Simulation summary

DD-RSH-CAM predicts that N$_{O}$ in monoclinic zirconium dioxide (No. 14) (4e Wyckoff site with mixed coordination by zirconium (3) and oxygen (1), ⟨d⟩ = 2.21 Å over all neighbours) has a d$_{min}$(N–Zr), q = -1 of 1.99 Å and an off-centre displacement of the N atom at charge -1 of 0.01 Å.
RPBE-D3//r2SCAN+rVV10 predicts that AlCl3 adsorption on AlN(0001) covered by OH on 0.75 and H2O on 0.25 of the top Al atoms (not dissociated, surface concentration 1.00E14 cm-2) (remark: not checked against measurements; the slab has an unscreened polarization field; the surface is metastable, as it has a lower form; a bond of the surface opens) has an adsorption energy with respect to 1/2 Al$_{2}$Cl$_{6}$(g) of -1.72 eV.
transition-state theory on optB88-vdW//r2SCAN+rVV10 predicts that the reaction [C4H12NSi]* + MoCl5 → Cl* + [C4H12NSi]MoCl4* at a full inhibitor layer of (dimethylamino)trimethylsilane (bound by SiMe3(NMe2) → SiC4H12N* + CH3*; 0.9 per nm²) on bare amorphous Al2O3 (1.11 nm² cell, gas at 10 Pa) (remark: not checked against measurements; from a constrained structure, not a true saddle; in the adsorbed product the ligand only bridges to the surface; one patch of a glass that a learned potential made; the product can fall back, so it assumes a further step that takes 1 s; the true top may be higher; with estimated vibrations) has a log10 of net reaction events per site per second at 250 °C, disregarding competing reactions of -11.8, a log10 of net reaction events per site per second at 400 °C, disregarding competing reactions of -11.9 and a log10 of net reaction events per site per second at 550 °C, disregarding competing reactions of -12.3.
ωB97M-V//PBE0-D3(BJ) predicts that the gas-phase reaction Al(CH3)Br2 → AlBr + CH3Br (remark: not checked against measurements) has a reaction enthalpy Δ$_{r}$H at T = 298 K of 272.9 kJ/mol.
LC-ωPBE-D3(BJ)/SMD//B3LYP-D4 gives Ge-O bond breaking by H$_{3}$PO$_{4}$(aq) in a cluster model of germanium (Ge(GeH$_{3}$)$_{3}$-OH) (associative pathway, 3 additional explicit waters, etchant concentration 1 mol/L) (remark: this method missed its lab check; rough, as its top isn't a saddle) an activation free energy at 25 °C (largest rise from the reactants or any earlier minimum) of 47.8 kJ/mol and a base-10 logarithm of the per-bond Eyring rate in s⁻¹ at 25 °C and an etchant concentration of 1 mol L⁻¹ of 4.4.
scalar-relativistic Hartree-Fock gives a pair of neutral K atoms in vacuum (lowest electronic state found, relative to the separated-atom limit) (remark: not checked against measurements) an interatomic potential at 1.8 Å of 9.213 eV, an interatomic potential at 2 Å of 5.209 eV, an interatomic potential at 2.2 Å of 3.125 eV, an interatomic potential at 2.4 Å of 2.008 eV, an interatomic potential at 2.6 Å of 1.366 eV and an interatomic potential at 2.8 Å of 0.957 eV.
RPBE//rev-vdW-DF2 gives the reaction Ru(C2H5)Cp(CO)2* + O* → Ru(cyclo[CCHCHCHCH])(C2H5)(CO)2* + OH* on Ru(10-15) (remark: this method puts whole depositions too far uphill) a surface reaction energy ΔE, each adsorbate in its own cell of -0.69 eV.
DD-RSH-CAM predicts that Ru$_{i}$ in cubic perovskite STO (remark: a lower state may be missing; a charge may not be stable; this method missed its lab check on levels) has a 300 K emission peak width (FWHM) for capture of a VBM hole by the +2 charge state of 0.74 eV.
PBEsol (partly with r2SCAN force constants) + T-matrix and Boltzmann transport gives K$_{Ga}$ in gallium arsenide (1E20 defects/cm3 of charge -2, K relaxes away from the ideal site, phonon scattering by carriers not included) (remark: the same calculation in r2SCAN missed its lab check on dopants that give free carriers; from a small supercell, whose images affect the defect strongly; rough, as an atom is too loosely held to be harmonic) an average phonon-defect scattering rate at 0.5 THz due to the mass difference only of 0.0026 ns⁻¹, an average phonon-defect scattering rate at 1 THz due to the mass difference only of 0.050 ns⁻¹, an average phonon-defect scattering rate at 1.5 THz due to the mass difference only of 0.41 ns⁻¹, an average phonon-defect scattering rate at 2 THz due to the mass difference only of 2.9 ns⁻¹, an average phonon-defect scattering rate at 3 THz due to the mass difference only of 14 ns⁻¹ and an average phonon-defect scattering rate at 4 THz due to the mass difference only of 1.9 ns⁻¹.
r2SCAN with semicore states predicts that an O atom (bonded to 3 In and 1 Zn at 1.96 to 2.36 Å) in amorphous InGaZnO4 (cooled at 3 K/ps) (defect-free, quenched sample 4) (remark: such values missed their lab check; a learned potential made the glass) has a NQCC C_Q for ¹⁷O of -2.29 MHz.
r2SCAN+rVV10 gives the P21/c monoclinic phase of ZrO$_{2}$ with Ga dopants on 3.12% of cation sites and Ta co-dopants on 3.12% (fully relaxed, single Zr$_{30}$GaTaO$_{64}$ SQS) an average Born effective charge of Ga of 3.72 e, an average Born effective charge of Zr of 5.30 e, an average Born effective charge of Ta of 6.27 e and an average Born effective charge of O of -2.64 e.
LAK on r2SCAN geometries gives an O atom (bonded to 3 Ga; to 4 Ga without the defect; 3.00 Å from the defect) at an O vacancy (charge 0; the missing O was bonded to 3 Ga; nearest metals Ga at 1.6 Å, Ga at 1.6 Å, Ga at 3.0 Å, Ga at 3.1 Å and Ga at 3.8 Å) in Ga$_{2}$O$_{3}$ (amorphous) (remark: such values missed their lab check; a learned potential made the glass) a NQCC C_Q for ¹⁷O of 4.96 MHz.
r2SCAN on r2SCAN+rVV10 geometries predicts that a vacuum-separated HfO$_{2}$ (001) slab containing 6 cation planes and constructed from the non-centrosymmetric orthorhombic structure (space group Pca2_1) (polar axis c, 1×2 cell, with 2 × (OH⁻ added on the positive face and H⁺ added on the negative face), doped with 1 Al for Hf and 1 F for O per 52 Å² cell, dopants in the outermost cation layer at the polarization's negative face) (remark: not checked against measurements; sensitive to the arrangement of H) has a Δ[E$_{vac}$(+P face) − E$_{vac}$(−P face)] on doping of -1.08 eV.
HSE06 on r2SCAN geometries gives Na_i in amorphous SiO$_{2}$ (+1 charge state, average over supercells) (remark: the same calculation in r2SCAN missed its lab check; a learned potential made the glass) a barrier to diffuse 10 Å from its lowest-energy site of 0.43 eV.
PBE0-D3(BJ) gives gaseous NCl an interatomic distance between the central nitrogen atom and the chlorine atom of the ligand of 1.604 Å, a central N atomic charge from intrinsic atomic orbitals of -0.29 e and an atoms-in-molecules (AIM) charge of the central N atom of -0.20 e.
rev-vdW-DF2 on r2SCAN+rVV10 geometries predicts that the reaction Si-O + H2O → Si-OH + H-O of one molecule with one Si-O bond in amorphous SiO$_{2}$ with one OH group per six Si atoms (Si$_{36}$O$_{75}$H$_{6}$ model) (3-bond average, typical sites) (remark: the same calculation in r2SCAN+rVV10 missed its lab check on reaction energies; the glass is a bond-switching model) has a ΔE$_{r}$ with respect to the isolated gas molecule and the empty glass host (exothermic if < 0) of 0.17 eV.
DFT-r2SCAN gives an O atom (of a hydroxyl; neighbours Ga at 1.90 Å (which has 4 O), Ga at 1.96 Å (4 O); H at 0.991 Å; 0.99 Å from the defect) at interstitial H (charge -1; as a hydroxyl; nearest metals Ga at 2.4 Å, Ga at 2.5 Å, Ga at 2.5 Å, Ga at 2.7 Å and In at 3.3 Å) in a-InGaZnO (In:Ga:Zn = 1:3:2) (remark: such values missed their lab check; a learned potential made the glass; it may ionize in a larger cell; metals trap two of the electrons, and in HSE06 such forms are almost never as stable as charge +1) a NQCC C_Q for ¹⁷O of 6.53 MHz and a quadrupole asymmetry parameter η of 0.41.
rev-vdW-DF2 predicts that SiClI$_{3}$ on the mixed nickel/silicon-terminated NiSi (111) surface has a minimum bond length from adsorbed-species iodine to surface silicon of 3.08 Å, a d(Cl–Si) in the adsorbate of 2.05 Å and a maximum Si–I bond distance in the adsorbate of 2.52 Å.
ωB97M-V/SMD//B3LYP-D4 with 12 explicit outer waters plus a DLPNO-CCSD(T) correction found without them predicts that the aqueous equilibrium [SbCl(OH)5]⁻ ⇌ [SbOCl(OH)4]²⁻ + H⁺ (remark: the same calculation in ωB97M-V/SMD missed its lab check; the method's mean absolute error on like measurements is 1.9 log units) has a pK_a at 25 °C of 13.2.
DFT-r2SCAN gives a v$_{N}$-Mg$_{Si}$ pair in β-silicon nitride (No. 176) (N site surrounded by 3 Si atoms averaging 1.73 Å away, m$_{tot}$(q = -1) = 0 μB, m$_{tot}$(q = -2) = 1 μB) (remark: such energies were too low in their lab check) a vertical luminescence energy for conduction-band electron capture, initial defect charge -1 of 0.36 eV, a vertical optical ionization energy, electron to the conduction band, initial charge state -2 of 2.22 eV, a vertical emission energy for radiative hole capture at charge state -2 of 2.77 eV and a vertical optical transition energy for hole ionization at q = -1 of 4.62 eV.
DD-PBE0 on HSE06 geometries predicts that Cl$_{C}$ in 4H-silicon carbide (4H polytype, charge 0, spin 1/2, on the hexagonal site of C, about Cs symmetry, nucleus: Si with 4 C at 1.89 to 1.90 Å and 1 Si at 2.64 Å, 2.64 Å from the atom with the most spin) has a ∫(ρ↑ − ρ↓) dV over the atom's Voronoi cell of 0.056 electrons.
harmonic transition-state theory on r2SCAN+rVV10//rev-vdW-DF2 predicts that the reaction H$_{2}$O* + I* → HI* + OH* on Si-terminated tetragonal WSi$_{2}$(112) (remark: the same calculation in rev-vdW-DF2 missed its lab check on barriers) has a log10 of the backward rate constant in site⁻¹ s⁻¹ at 300 °C and unit coverages of 13.0.
transition-state theory on optB88-vdW//r2SCAN+rVV10 gives tricarbonyl(trimethylenemethane)ruthenium adsorbed on a full inhibitor layer of butanethiol (bound by BuSH → C4H9S* + ½ H2; 6.1 per nm²), less one molecule per cell, on clean Co(0001) (in-plane cell area 1.47 nm², pressure of the gas 10 Pa) (remark: not checked against measurements; with estimated vibrations) a lg θ$_{eq}$ for molecular adsorption at 250 °C, with no reactions considered of -9.6.
DFT-PBEsol gives L12 HfRh$_{3}$ (remark: not checked against measurements) a G/A (ballistic) across (001) of 1.05 ×10¹⁵ S/m², a G/A (ballistic) across (110) of 1.05 ×10¹⁵ S/m², a G/A (ballistic) across (111) of 1.07 ×10¹⁵ S/m² and an orientation-averaged ballistic conductance per unit area of 1.06 ×10¹⁵ S/m².